Computed values

MgRb2GeO4 in No. 82 was studied in r2SCAN, where its mean atomic volume equals 16.7 A^3/atom.